Simulation summary

According to PBEsol, PbCsCO3F (P-6m2) (+1.5% biaxial strain in the (0001) plane) has a strain energy Es of 1.909 meV atom⁻¹ and a ⟨σ∥⟩ (tension positive) of 1.367 GPa.
At the PBEsol level, Al5GaN6 (P3m1) (-3% uniaxial strain along [0001], other dimensions held) shows a strain energy Es of 13.48 meV atom⁻¹ and a tension-positive uniaxial stress of -13.52 GPa.
At the r2SCAN level, zinc sulfide (P3m1) (-1.5% biaxial strain in the (10-10) plane, other dimensions held) shows a strain energy Es of 5.220 meV atom⁻¹ and a ⟨σ∥⟩ (tension positive) of -2.938 GPa.
At the r2SCAN level, Cu2ZnSnSe4 (I-42m) (-0.8% uniaxial strain along [110]) shows a strain energy Es of 0.338 meV atom⁻¹ and a tension-positive uniaxial stress of -0.595 GPa.
According to PBEsol, Ca4Po3Te (Pm-3m) (+1.2% biaxial strain in the (001) plane) has a strain energy Es of 2.669 meV atom⁻¹ and a ⟨σ∥⟩ (tension positive) of 1.047 GPa.
According to PBEsol, SnCuLiMgS4 (I-4) (+2% biaxial strain in the (001) plane) has a strain energy Es of 2.858 meV atom⁻¹ and a ⟨σ∥⟩ (tension positive) of 1.076 GPa.
At the PET-OMat-S (machine-learned potential) level, PtMn2W (P4/mmm) (+0.8% uniaxial strain along [110]) shows a strain energy Es of 0.403 meV atom⁻¹ and a tension-positive uniaxial stress of 1.051 GPa.
At the PBEsol level, strontium pyroantimonate weberite (-1.6% biaxial strain in the (001) plane) shows a strain energy Es of 6.792 meV atom⁻¹ and a ⟨σ∥⟩ (tension positive) of -5.104 GPa.
At the PET-OMAD-S (machine-learned potential) level, silver tantalate (C2/m) (+0.8% biaxial strain in the (010) plane) shows a strain energy Es of 0.941 meV atom⁻¹ and a ⟨σ∥⟩ (tension positive) of 1.321 GPa.
According to GFN1-xTB (tight binding), Al3PAs2 (P3m1) (+2% uniaxial strain along [1-100], other dimensions held) has a strain energy Es of 3.058 meV atom⁻¹ and a tension-positive uniaxial stress of 2.232 GPa.
According to PET-OMAD-S+D3(BJ) (machine-learned potential), stishovite (silica) (-3% uniaxial strain along [100]) has a strain energy Es of 7.458 meV atom⁻¹ and a tension-positive uniaxial stress of -10.45 GPa.
According to HSE06, AlCo2Cr (Fm-3m) (+2% biaxial strain in the (001) plane, other dimensions held) (remark: doubtful) has a strain energy Es of 6.133 meV atom⁻¹ and a ⟨σ∥⟩ (tension positive) of -9.313 GPa.
At the r2SCAN level, Cd2Zn3Te5 (I-4m2) (+3.6% shear strain between [100] and [001]) shows a strain energy Es of 3.259 meV atom⁻¹ and a shear stress σs of 0.932 GPa.
At the HSE06 level, In2NP (P3m1) (+0.75% biaxial strain in the (0001) plane) shows a strain energy Es of 1.131 meV atom⁻¹ and a ⟨σ∥⟩ (tension positive) of 1.210 GPa.
At the EAM (force field) level, NiAg5 (Cmmm) (+1.5% biaxial strain in the (001) plane, other dimensions held) shows a strain energy Es of 5.267 meV atom⁻¹ and a ⟨σ∥⟩ (tension positive) of 3.339 GPa.
At the PBEsol level, NbBaP2O8 (C2/m) (+0.75% uniaxial strain along [100]) shows a strain energy Es of 0.199 meV atom⁻¹ and a tension-positive uniaxial stress of 0.366 GPa.
According to PET-OMAD-S (machine-learned potential), Hf2CaSrN4 (P4mm) (-0.8% biaxial strain in the (001) plane) has a strain energy Es of 1.262 meV atom⁻¹ and a ⟨σ∥⟩ (tension positive) of -1.601 GPa.
At the Stillinger-Weber (force field) level, zinc-blende CdSe (F-43m) (+2.4% biaxial strain in the (110) plane, other dimensions held) shows a strain energy Es of 12.40 meV atom⁻¹ and a ⟨σ∥⟩ (tension positive) of 2.868 GPa.
According to SOGGA11, FeSi-type ruthenium monosilicide (+1% uniaxial strain along [110], other dimensions held) has a strain energy Es of 1.227 meV atom⁻¹ and a tension-positive uniaxial stress of 3.134 GPa.
According to r2SCAN, rhombohedral barium titanate (R3m) (+1.5% uniaxial strain along [11-20]) has a strain energy Es of 1.040 meV atom⁻¹ and a tension-positive uniaxial stress of 2.158 GPa.
At the r²SCAN+D3(BJ) level, chalcopyrite ZnSnN2 (I-42d) (+1% biaxial strain in the (001) plane, other dimensions held) shows a strain energy Es of 2.665 meV atom⁻¹ and a ⟨σ∥⟩ (tension positive) of 3.136 GPa.
At the GFN1-xTB (tight binding) level, GaIn2N3 (P-3m1) (-1.5% uniaxial strain along [0001]) shows a strain energy Es of 1.205 meV atom⁻¹ and a tension-positive uniaxial stress of -2.021 GPa.
At the SevenNet-l3i5 (machine-learned potential) level, BiCoS (Pmn21) (+1.5% biaxial strain in the (010) plane) shows a strain energy Es of 3.001 meV atom⁻¹ and a ⟨σ∥⟩ (tension positive) of 1.736 GPa.
At the r2SCAN level, cubic sodium antimonide (+2.25% biaxial strain in the (001) plane) shows a strain energy Es of 0.896 meV atom⁻¹ and a ⟨σ∥⟩ (tension positive) of 0.405 GPa.
According to LDA, rhombohedral indium oxide (+1.5% biaxial strain in the (11-20) plane, other dimensions held) has a strain energy Es of 6.528 meV atom⁻¹ and a ⟨σ∥⟩ (tension positive) of 5.345 GPa.
At the LDA level, beta-indium monoselenide (+0.5% uniaxial strain along [11-20]) shows a strain energy Es of 0.134 meV atom⁻¹ and a tension-positive uniaxial stress of 0.302 GPa.
At the SevenNet-l3i5 (machine-learned potential) level, KNbO3 (P4mm) (+1% uniaxial strain along [001]) shows a strain energy Es of 0.314 meV atom⁻¹ and a tension-positive uniaxial stress of 0.699 GPa.
According to r2SCAN, AlGaIn2P3Sb (Cm) (+2% biaxial strain in the (001) plane) has a strain energy Es of 6.124 meV atom⁻¹ and a ⟨σ∥⟩ (tension positive) of 1.918 GPa.
At the PBEsol level, Al2GaN3 (P3m1) (-1% uniaxial strain along [0001]) shows a strain energy Es of 1.436 meV atom⁻¹ and a tension-positive uniaxial stress of -3.957 GPa.
According to GFN1-xTB (tight binding), AlGa3As3Sb (R3m) (+3.6% shear strain between [0001] and [1-100]) has a strain energy Es of 0.384 meV atom⁻¹ and a shear stress σs of 0.544 GPa.
At the PBEsol level, Hg4SSeTe2 (I-42m) (-2.4% uniaxial strain along [110]) shows a strain energy Es of 2.322 meV atom⁻¹ and a tension-positive uniaxial stress of -1.011 GPa.
At the rVV10 level, Ca2PF (Pmmn) (+1% biaxial strain in the (001) plane) shows a strain energy Es of 1.282 meV atom⁻¹ and a ⟨σ∥⟩ (tension positive) of 1.029 GPa.